First-principles data

Ru(0001) at full monolayer H* coverage on fcc sites, MoCl5 adsorbed, lateral cell area: 1.01 nm² by optB88-vdW//r2SCAN+rVV10 (remark: not checked against measurements; crowded by its periodic images; the adsorbed molecule is an ion) → molecular adsorption energy (negative if bound) -0.78 eV
SiH4 adsorbed on α-quartz SiO2(10-10) with 7.6 vicinal silanols per nm², molecular adsorption, coverage 0.76 nm⁻² by HSE06-D3//r2SCAN+rVV10 (remark: the same calculation in r2SCAN+rVV10 missed its lab check) → adsorption energy (negative if bound) -0.24 eV
amorphous In-Ga-O with In:Ga = 3:1, Ga atom (bonded to 4 O at 1.83 to 1.86 Å), defect-free, melt-quenched sample 3 by r2SCAN with semicore states (remark: such values missed their lab check; a learned potential made the glass) → quadrupole coupling C_Q of ⁷¹Ga -15.4 MHz
TiCl4 on hydroxylated α-Al2O3 (0001) with 5.1 on-top OH and 5.1 bridging OH groups per nm², molecular adsorption, coverage 0.73 nm⁻² by RPBE-D3//r2SCAN+rVV10 (remark: not checked against measurements) → adsorption energy (negative if bound) -0.86 eV
gaseous Mo(CO)5(PMe3)⁻, doublet, anion of: pentacarbonyl(trimethylphosphine)molybdenum by ωB97X-D3(BJ) (remark: more diffuse functions might bind the anion more; the ion is at best metastable) → highest Hirshfeld spin population on one carbonyl ligand 0.23, Hirshfeld spin population on the trimethylphosphine ligand 0.14
reaction SiI* → I* + Si* on Mo/Si-terminated tetragonal MoSi2(110) by harmonic transition-state theory on r2SCAN+rVV10//rev-vdW-DF2 (remark: the same calculation in rev-vdW-DF2 missed its lab check on barriers; no saddle, as the path falls straight to the products) → log10 of the forward rate constant in s⁻¹ (200 °C) 12.3, log10 of the forward rate constant in s⁻¹ (300 °C) 12.3, log10 of the forward rate constant in s⁻¹ (400 °C) 12.2, log10 of the backward rate constant in s⁻¹ (300 °C, per site at unit coverages) 8.7
the reaction SiCl2I2* → SiClI2* + Cl* on Ru/Si-terminated CsCl-type RuSi(110) by harmonic transition-state theory on RPBE//rev-vdW-DF2 (remark: the path may rise further; it probably has a faster way to split; only an estimate, as no saddle converged; further bonds break past the saddle) → log10 of the backward rate constant in s⁻¹ (300 °C, per site at unit coverages) 2.5, log10 of the reaction probability per collision from the gas (300 °C) -8.5
clean NiAl(110) slab, surface Al atom (bonded to 6 Ni and 3 Al, and to Cl of the adsorbate; 0.1 Å above the adsorbate-free surface's top heavy atom; one of 4 alike) beside intact adsorbed ZrCl4, areal coverage of 1.08 per square nanometer by RPBE ΔSCF on r2SCAN+rVV10 geometries (remark: its lab check passed, but had no case like this) → core-level Al 2p3/2 binding-energy shift (relative to the substrate's own line) 0.35 eV
TiSi2 (space group Fddd), Ni on Si's site, rich limits set by the pure elements or spontaneous vacancies, ignoring other compounds by PBEsol on r2SCAN geometries (remark: not checked against measurements) → solution energy (Ti-rich, Ni from bulk Ni) 0.33 eV, solution energy (Si-rich, Ni from bulk Ni) 1.34 eV
La-doped polar orthorhombic ZrO2 (Pca2₁) with La on 12.5% of cation sites, compensating vacancies on 3.12% of O sites, and the dopants filling adjacent cation planes normal to b in turn, σ = 0, Zr28La4O62 supercell by r2SCAN+rVV10 → effective coordination number of La 6.9, mean bond length of La 2.402 Å, effective coordination number of Zr 6.5, mean bond length of Zr 2.144 Å, effective coordination number of O 3.3, mean bond length of O 2.159 Å
electron-impact dissociative attachment of BBr3(CO) gas forming BBr2(CO) and Br⁻ by ωB97M-V//ωB97X-D3(BJ) (remark: not checked against measurements) → thermochemical threshold energy at 0 K -0.57 eV
solid Al2(C8H5F3NO)2(OtBu)4 (C8H5F3NO has SMILES [O-]C(=Cc1ccccn1)C(F)(F)F), molecular crystal in the P21/c structure, primitive cell of 4 formula units by PBE0-D4//rev-vdW-DF2 (remark: the same calculation in rev-vdW-DF2 missed its lab check on differences between like compounds) → static sublimation energy (no vibrations) 139.4 kJ/mol, sublimation enthalpy at 298 K (estimated as the static energy minus 2RT) 134.4 kJ/mol, D4 dispersion part of the static sublimation energy 156.4 kJ/mol